First-principles data

MnGa2I8 [C2/m]
functional: r2SCAN+U+rVV10
absolute local spin moment on Mn including SOC: 4.61 μ_B